DFT results

CsAu2P (Cmcm); HSE12s; theoretical E_g 1.62 eV
2H-tungsten(IV) sulfide, lutetium incorporated on the tungsten sublattice, 1 in 8; HSE06+D3(BJ) (remark: doubtful: the cell isn't fully relaxed); theoretical widest gap in the density of states around E_F 0.552 eV; theoretical gap between the highest occupied and lowest unoccupied levels 0.000 eV; vs lab value: undoped WS2 (2H, P63/mmc): band gap = 1.4 eV (bulk, indirect)
Mg5HfAg4 (P4/mmm), neutral Mg vacancy (site 2 of 3), 40-atom cell; r2SCAN; mean radial displacement of the defect's first coordination shell (positive outward) -0.071 angstrom; max. displacement of host atoms 0.181 angstrom
YRh3P (I4mm), Pt substituting for Rh (12-fold site), 1 in 15; PBEsol; substitution energy -0.31 eV
Pt3 Ti5 (Cmmm); LAK (remark: doubtful: it includes the strain energy of another functional's geometry); formation enthalpy -0.75 eV per atom
D022 MoNi3 (I4/mmm), (100) surface, 3.5 Å film; EAM (force field); surface energy σ 1.88 J m-2
Cr1 Li1 O4 Rb1 (P31c), neutral lithium-site vacancy, 42-atom cell; r2SCAN; theoretical widest gap in the density of states around E_F 3.208 eV; theoretical gap between the highest occupied and lowest unoccupied levels 0.000 eV
niobium oxydibromide, vanadium incorporated on the niobium sublattice in a sheet, 1 in 8; HSE06; EA 4.39 eV
Al1 C1 Zr2 (R-3m), (11-20) facet, 9.9 Å film; r2SCAN+SOC (remark: doubtful: it includes the strain energy of another functional's geometry); surface energy σ 2.22 J m-2
Pd4Ni4Pt (I4/mmm); PBEsol; incompressibility 217 GPa
Ag1 Cu3 Ge2 S6 (P1); HSE06; mixing enthalpy with respect to Cc Cu2GeS3 and Cc Ag2GeS3 10.10 meV atom⁻¹
As2 Co1 O6 (P-31m), (11-20) facet, 7.2 Å film; PBEsol+DMFT (remark: not the ground state); maximum long-time d-shell magnetic moment in the paramagnetic phase 2.921 Bohr magnetons; maximum short-time (τ = 0) d-shell moment 2.938 Bohr magnetons
Hf5 N6 Nb1 (R32); HSE06; elastic stiffness coefficient c33 599.0 GPa; elastic stiffness coefficient c44 134.1 GPa; polycrystalline Poisson's ratio ν (Hill average) 0.244
Ag2 Bi1 In3 (Fmm2); r2SCAN+SOC (remark: doubtful: it includes the strain energy of another functional's geometry); formation enthalpy 0.02 eV per atom
Ag1 Cu3 Ti2 (P3m1), (11-20) facet, 4.0 Å film; PBEsol; electron work function 3.97 eV
Fe1 Ru1 Te4 (P2/m), iodine incorporated on the tellurium sublattice (3-fold site), 1 in 16; WC; total spin moment per cell 1 Bohr magnetons; largest single-site spin moment (m_max) 0.274 Bohr magnetons
Mg5 Rh6 Si1 (Cmmm); SOGGA (remark: doubtful: it includes the strain energy of another functional's geometry); formation enthalpy -0.54 eV per atom
B2 Rh5 Sc2 Zn1 (P4/mbm), gallium incorporated on the boron sublattice, 1 in 8; HSE06; substitution energy 1.25 eV
As2 Hg1 (P-3m1), aluminum incorporated on the mercury sublattice, 16.7% Al; LDA; theoretical gap between the highest occupied and lowest unoccupied levels 0.000 eV
Cl2 P1 Rh1 (P3m1), two-dimensional crystal, 2 layers; rVV10 (remark: doubtful); ionisation energy 7.24 eV
Sn7Ge4Si (P3m1), neutral Ge vacancy (site 3 of 4), 36-atom cell, from the pure elements; PBEsol; E_form 1.51 eV
radium oxide (Fm-3m), (110) facet, 10.0 Å film; N12-SX; theoretical E_g 1.64 eV
Au1 Ba1 Si1 Zn2 (I4mm), cadmium incorporated on the zinc sublattice, 1 in 10; r2SCAN+SOC; DOS within ~0.4 eV of E_F 0.357 states/eV per atom
Ga1 In7 Se5 Te3 (P3m1), neutral indium-site vacancy (site 1 of 7), 48-atom cell; HISS; theoretical widest gap in the density of states around E_F 0.214 eV; theoretical gap between the highest occupied and lowest unoccupied levels 0.000 eV; largest single-site spin moment (m_max) 0.124 Bohr magnetons